Computed values

TiMgAc2O6 (R-3, rhombohedral) | DFT (r2SCAN) | mean atomic volume: 12.7 Å³ per atom
Mg2(BO3)(OH) (Pna21) | r2SCAN+rVV10 | bulk modulus K: 120 GPa